DFT results

Ru(0001) with one fcc-bound H atom per top-layer Ru atom, Al atom (in a molecule with no bond to the surface; bonded to 3 C) of intact adsorbed AlEt3, at a coverage of 0.99/nm²
functional: PBEsol ΔSCF on r²SCAN+rVV10 geometries
remark: its lab check passed, but had no case like this; its calibration, in a metal, may not carry over; a charge-transfer final state, so the main line may lie higher
Al 2p3/2 core-level binding energy relative to EF (calibrated against one experimental peak): 72.12 eV

bare AlN(10-10), surface Al atom (bonded to 3 N, and to W of the adsorbate; 0.1 Å above the adsorbate-free surface's top heavy atom) beside reacted W(CO)6 (split into C6O5W (on Al and N) and O (on Al)), coverage 1.08 per nm²
functional: r²SCAN ΔSCF on r²SCAN+rVV10 geometries
remark: its lab check passed, but had no case like this; its calibration, in a metal, may not carry over; other products may be lower
EB(Al 2p3/2) (adsorbate-free surface E_vac = 0, calibrated to one experimental line): 78.66 eV

bare Al(111), surface Al atom (bonded to 6 Al, and to F of the adsorbate; 0.3 Å above the adsorbate-free surface's top heavy atom) beside reacted MoF6 (split into F4Mo (on Al) and 2 × F (on Al)), coverage 0.91 per nm²
functional: r²SCAN ΔSCF on r²SCAN+rVV10 geometries
remark: its lab check passed, but had no case like this; other products may be lower
Al 2p3/2 core-level binding energy relative to EF (calibrated against one experimental peak): 72.87 eV
ΔBE(Al 2p3/2) vs. the substrate peak: 0.22 eV
Al 2p3/2 initial-state shift vs. the substrate line: -0.07 eV
final-state (screening) contribution to the Al 2p3/2 binding energy shift from the substrate line: 0.29 eV

α-cristobalite SiO₂ (101) with silanol number αOH = 4.9 nm⁻² (single silanols), Al atom (in C3H11AlNO3; bonded to H, O and N, and to O of the surface) of the adsorbed product of the step O-AlH2(NMe3)* + O3 → O-AlH(NMe3)(OOOH)* (earlier: AlH3(NMe3) binds at O-H and loses H as H2), at a coverage of 0.61/nm²
functional: PBEsol ΔSCF on r²SCAN+rVV10 geometries
remark: its lab check passed, but had no case like this; its calibration, in a metal, may not carry over; the product may have lower forms
EB(Al 2p3/2) (adsorbate-free surface E_vac = 0, calibrated to one experimental line): 79.83 eV

Pt(111) (clean surface), Al atom (in C2H5Al; bonded to C, and to 3 Pt of the surface) of reacted AlEt3 (split into C2H5Al (on Pt) and 2 × C2H5 (on Pt)), at a coverage of 0.94/nm²
functional: RPBE ΔSCF on r²SCAN+rVV10 geometries
remark: its lab check passed, but had no case like this; its calibration, in a metal, may not carry over; other products may be lower
Al 2p3/2 core-level binding energy relative to EF (calibrated against one experimental peak): 72.36 eV